Compound & Symmetry & System & Functional & Remark & Formation energy [eV] \\
\hline
CsMg₂Zn₂As₃ & #115 & neutral Ar at an interstitial site (Arᵢ), vs. pure elements, 32 atoms/cell & hybrid DFT (HSE06) & doubtful: it includes the strain energy of another functional's geometry & 2.6 \\
Gd6BiO12 & R-3 & neutral O interstitial, 38-atom cell, from the pure elements & DFT (r2SCAN) & - & 0.8 \\